trigonal Hf₂CrN₃ (P3̄m1), under biaxial strain of +1.5% in the (0001) plane
functional: PET-OMat-S (machine-learned potential)
energy relative to the unstrained cell: 6.283 meV/atom
mean in-plane stress, positive in tension: 6.063 GPa